First-principles data

| formula | case | method | remark | result |
|---|---|---|---|---|
| lead occupying the germanium site at the interface of GaAs grown on (001)-oriented germanium | impurity sheet density 0.78×10¹⁴ cm⁻² | r²SCAN | - | segregation energy (from the interior of Ge) -0.24 eV; shift of the band offsets (GaAs less Ge) 0.03 eV |
| Pt in place of Ti at the interface of C54-TiSi2(311) on Si(111) | 1.3×10¹⁴ per cm² | r²SCAN | another sort of site lies lower; the contact is strongly strained; an idealized interface; this method failed its lab check | segregation energy (from the interior of C54-TiSi2) -1.57 eV |
| NiSi2(110) film on Si(110) substrate, Co on the Ni site at the interface | impurity sheet density 0.8×10¹⁴ cm⁻² | r²SCAN | an idealized interface; this method failed its lab check | segregation energy (from the interior of NiSi2) 0.08 eV; shift of the electron barrier (doped less clean) 0.01 eV |
| O as an interstitial at the interface of Si0.75Ge0.25 on Si(001) | 1.69×10¹⁴ per cm² | r²SCAN | the alloy is an ordered stand-in; a nearly equal site gives another shift | segregation energy (from the interior of Si) -0.05 eV; segregation energy (from the interior of Si0.75Ge0.25) 0.03 eV; partition energy (inside Si0.75Ge0.25 less inside Si) -0.07 eV; shift of the band offsets (Si0.75Ge0.25 less Si) 0.07 eV |
| PtSi(001) film on Si(001) substrate, Ti on the Pt site at the interface | impurity sheet density 0.84×10¹⁴ cm⁻² | HSE06 | an idealized interface; the same calculation in r2SCAN failed its lab check | segregation energy (from the interior of PtSi) -0.93 eV; shift of the electron barrier (doped less clean) -0.12 eV |
| C_Ge at the NiGe(010)/Ge(001) interface | impurity sheet density 1.55×10¹⁴ cm⁻² | HSE06 | an idealized interface; the same calculation in r2SCAN failed its lab check | segregation energy (from the interior of Ge) -0.79 eV; segregation energy (from the interior of NiGe) -1.42 eV; partition energy (inside NiGe less inside Ge) 0.63 eV |
| interfacial Te occupying the Si site in the C54-TiSi2(111)/Si(001) contact | impurity sheet density 1.12×10¹⁴ cm⁻² | HSE06 | an idealized interface; the same calculation in r2SCAN failed its lab check | segregation energy (from the interior of Si) -2.07 eV; segregation energy (from the interior of C54-TiSi2) -1.20 eV; partition energy (inside C54-TiSi2 less inside Si) -0.88 eV; shift of the electron barrier (doped less clean) -0.12 eV |
| carbon substituted for germanium or silicon at the interface between SiO2 and the Si0.75Ge0.25(001) substrate | impurity sheet density 1.66×10¹⁴ cm⁻² | HSE06 | an idealized interface; this method failed its lab check | segregation energy (from the interior of Si0.75Ge0.25) -0.92 eV; potential step from the dopant (rise of SiO2's bands against Si0.75Ge0.25's) 0.01 eV |
| Pd in place of Ti at the interface of TiSi(101) on Si(001) | 0.84×10¹⁴ per cm² | r²SCAN | another sort of site lies lower; an idealized interface; this method failed its lab check | segregation energy (from the interior of TiSi) -0.29 eV; shift of the electron barrier (doped less clean) 0.00 eV |
| P in place of Si at the interface of C49-TiSi2(010) on Si(001) | 1.69×10¹⁴ per cm² | r²SCAN | the contact is strongly strained; the reference site may not be converged; an idealized interface; this method failed its lab check | segregation energy (from the interior of Si) -1.68 eV; segregation energy (from the interior of C49-TiSi2) -1.05 eV; partition energy (inside C49-TiSi2 less inside Si) -0.63 eV |
| NiSi0.5Ge0.5(010)/Si0.5Ge0.5(001) interface with Al substituted for Ge or Si | impurity sheet density 1.62×10¹⁴ cm⁻² | r²SCAN | an idealized interface; this method failed its lab check | segregation energy (from the interior of Si0.5Ge0.5) -1.36 eV; segregation energy (from the interior of NiSi0.5Ge0.5) -0.01 eV; partition energy (inside NiSi0.5Ge0.5 less inside Si0.5Ge0.5) -1.35 eV |
| Bi in place of As at the interface of In0.5Al0.5As on In0.5Ga0.5As(001) | 0.72×10¹⁴ per cm² | r²SCAN | - | segregation energy (from the interior of In0.5Ga0.5As) 0.00 eV; segregation energy (from the interior of In0.5Al0.5As) -0.19 eV; shift of the band offsets (In0.5Al0.5As less In0.5Ga0.5As) 0.00 eV |
| O_i at the C54-TiSi2(311)/Si(111) interface | impurity sheet density 1.3×10¹⁴ cm⁻² | HSE06 | the contact is strongly strained; an idealized interface; the same calculation in r2SCAN failed its lab check | segregation energy (from the interior of Si) -0.66 eV; segregation energy (from the interior of C54-TiSi2) -1.93 eV; partition energy (inside C54-TiSi2 less inside Si) 1.27 eV |
| Te substituting for Ge or Si at the interface of Ge grown on Si0.25Ge0.75(001) | impurity sheet density 0.79×10¹⁴ cm⁻² | r²SCAN | the alloy is an ordered stand-in | segregation energy (from the interior of Si0.25Ge0.75) 0.05 eV; segregation energy (from the interior of Ge) 0.00 eV |
| nitrogen substituting for silicon at the Al(001)/Si(001) interface | impurity sheet density 1.69×10¹⁴ cm⁻² | r²SCAN | another sort of site lies lower; the contact is strongly strained; a lone dopant may differ; an idealized interface; this method failed its lab check | segregation energy (from the interior of Si) -2.40 eV |
| H as an interstitial at the interface of SiO2 on Si0.5Ge0.5(001) | 1.62×10¹⁴ per cm² | r²SCAN | another sort of site lies lower; a nearly equal site gives another shift; an idealized interface; this method failed its lab check | segregation energy (from the interior of Si0.5Ge0.5) -0.32 eV; potential step from the dopant (rise of SiO2's bands against Si0.5Ge0.5's) -0.13 eV |